First-principles data

We ran hybrid DFT (HSE06) on a complex of Si at the Hf position and an O vacancy defect in m-HfO2 (charge +1, spin 1/2, on the O site with 3 Hf at a mean 2.08 Å, about C1 symmetry, nucleus: Hf with 6 O at 2.02 to 2.24 Å, with the most spin) (remark: hardly checked against measurements for such a metal; this charge is never the stable one; the orbital term is left out, and may be large; the isotropic part lacks core polarization) and found that its principal ¹⁷⁷Hf hyperfine value (smallest in size) is 233 MHz, its principal ¹⁷⁷Hf hyperfine value (middle in size) is 238 MHz and its principal ¹⁷⁷Hf hyperfine value (largest in size) is 282 MHz.
We ran hybrid DFT (HSE06) on a Zr vacancy defect in ordered Hf0.5Zr0.5O2 (space group Pc, #7) (polar orthorhombic phase, Hf and Zr in alternate (001) planes, charge -3, spin 1/2, about C1 symmetry, nucleus: Hf with 7 O at 2.01 to 2.28 Å, 2.12 Å from the atom with the most spin) (remark: this charge is never the stable one; the isotropic part lacks core polarization) and found that its principal ¹⁷⁷Hf hyperfine value (smallest in size) is -21.5 MHz, its principal ¹⁷⁷Hf hyperfine value (middle in size) is -22.5 MHz and its principal ¹⁷⁷Hf hyperfine value (largest in size) is -24.1 MHz.
We ran hybrid DFT (HSE06) on N on O's site next to a vacancy of O in HfSiO4 (space group I41/amd) (charge 0, spin 1/2, about Cs symmetry, nucleus: Hf with 7 O at 2.04 to 2.23 Å, 3.71 Å from the atom with the most spin) (remark: this charge is never the stable one; the isotropic part lacks core polarization) and found that its principal ¹⁷⁷Hf hyperfine value (smallest in size) is 38.6 MHz, its principal ¹⁷⁷Hf hyperfine value (middle in size) is 40.9 MHz and its principal ¹⁷⁷Hf hyperfine value (largest in size) is 57.5 MHz.